First-principles data

Calculations on Sn4Cu3RuLa2 (space group #115) with r2SCAN yield a mean La Bader volume of 23.3 Å³, a mean Ru Bader volume of 22.3 Å³, a mean Cu Bader volume of 17.0 Å³ and a mean Sn Bader volume of 24.2 Å³. With r2SCAN, we obtain for Al3Cu2IrY3 (space group #189) a mean Y Bader volume of 15.9 Å³, a mean Ir Bader volume of 36.8 Å³, a mean Cu Bader volume of 24.6 Å³ and a mean Al Bader volume of 13.3 Å³. With r2SCAN, we obtain for Am2BaSi2S8 (space group #9) a mean Ba Bader volume of 27.2 Å³, a mean Am Bader volume of 20.9 Å³, a mean Si Bader volume of 5.4 Å³ and a mean S Bader volume of 30.4 Å³. With r2SCAN, we obtain for Sr2Pd4SnSb3 (space group P-4m2) a mean Sr Bader volume of 19.5 Å³, a mean Pd Bader volume of 22.7 Å³, a mean Sn Bader volume of 23.8 Å³ and a mean Sb Bader volume of 26.4 Å³. With r2SCAN, we obtain for CaCo3B2 (space group P6/mmm) a mean Ca Bader volume of 11.4 Å³, a mean Co Bader volume of 11.8 Å³ and a mean B Bader volume of 8.3 Å³. With r2SCAN, we obtain for AlZn2RhSc4 (space group #166) a mean Sc Bader volume of 11.7 Å³, a mean Rh Bader volume of 28.7 Å³, a mean Zn Bader volume of 22.2 Å³ and a mean Al Bader volume of 25.4 Å³. With r2SCAN+U, we obtain for MoCaLiF6 (space group #102) a mean Li Bader volume of 3.3 Å³, a mean Ca Bader volume of 11.6 Å³, a mean Mo Bader volume of 13.0 Å³ and a mean F Bader volume of 15.4 Å³. With r2SCAN, we obtain for Ga2FeTi6 (space group #189) a mean Ti Bader volume of 12.6 Å³, a mean Fe Bader volume of 20.7 Å³ and a mean Ga Bader volume of 23.1 Å³. Calculations on AgCu3 (space group #65) with r2SCAN yield a mean Cu Bader volume of 12.0 Å³ and a mean Ag Bader volume of 15.7 Å³. With r2SCAN, we obtain for Hf5Sb3 (space group Pnma) a mean Hf Bader volume of 17.4 Å³ and a mean Sb Bader volume of 29.4 Å³. Calculations on C8H9NO6 (space group #7) with r2SCAN+rVV10 yield a mean C Bader volume of 8.5 Å³, a mean H Bader volume of 4.0 Å³, a mean O Bader volume of 17.1 Å³ and a mean N Bader volume of 13.2 Å³. Calculations on CrTa (space group #194) with r2SCAN yield a mean Ta Bader volume of 16.8 Å³ and a mean Cr Bader volume of 13.4 Å³. Calculations on Ce2SF4 (space group R-3m) with r2SCAN+U yield a mean Ce Bader volume of 17.3 Å³, a mean S Bader volume of 28.5 Å³ and a mean F Bader volume of 11.8 Å³. Calculations on ilmenite-type VCuO3 (space group #148) with r2SCAN yield a mean Cu Bader volume of 9.5 Å³, a mean V Bader volume of 6.6 Å³ and a mean O Bader volume of 11.1 Å³. With r2SCAN, we obtain for Mo3W2Nb2 (space group #12) a mean Nb Bader volume of 14.7 Å³, a mean W Bader volume of 17.9 Å³ and a mean Mo Bader volume of 16.3 Å³. Calculations on Sn3La3Ca2 (space group #193) with r2SCAN yield a mean Ca Bader volume of 15.9 Å³, a mean La Bader volume of 30.0 Å³ and a mean Sn Bader volume of 48.8 Å³. Calculations on UScKSe5 (space group #63) with r2SCAN+rVV10 yield a mean K Bader volume of 21.1 Å³, a mean Sc Bader volume of 10.7 Å³, a mean U Bader volume of 19.7 Å³ and a mean Se Bader volume of 32.0 Å³. With r2SCAN, we obtain for TaTiCuS4 (space group #74) a mean Cu Bader volume of 13.2 Å³, a mean Ti Bader volume of 9.5 Å³, a mean Ta Bader volume of 12.6 Å³ and a mean S Bader volume of 22.6 Å³. Calculations on Dy3Rb3TeS8 (space group #166) with r2SCAN+rVV10 yield a mean Rb Bader volume of 27.8 Å³, a mean Dy Bader volume of 15.8 Å³, a mean Te Bader volume of 19.7 Å³ and a mean S Bader volume of 32.5 Å³. Calculations on AgNaC2 (space group #123) with r2SCAN yield a mean Na Bader volume of 9.7 Å³, a mean Ag Bader volume of 30.3 Å³ and a mean C Bader volume of 16.7 Å³. Calculations on VSbSe4O12 (space group #14) with r2SCAN yield a mean V Bader volume of 7.8 Å³, a mean Sb Bader volume of 8.9 Å³, a mean Se Bader volume of 16.3 Å³ and a mean O Bader volume of 15.2 Å³. With r2SCAN, we obtain for Ti4CP2 (space group Pbam) a mean Ti Bader volume of 10.2 Å³, a mean C Bader volume of 14.7 Å³ and a mean P Bader volume of 22.4 Å³. Calculations on Y6LaSe8 (space group #225) with r2SCAN+rVV10 yield a mean La Bader volume of 21.8 Å³, a mean Y Bader volume of 16.0 Å³ and a mean Se Bader volume of 32.7 Å³. Calculations on GaBiLi4O6 (space group #5) with r2SCAN yield a mean Li Bader volume of 3.1 Å³, a mean Bi Bader volume of 12.0 Å³, a mean Ga Bader volume of 7.0 Å³ and a mean O Bader volume of 14.2 Å³.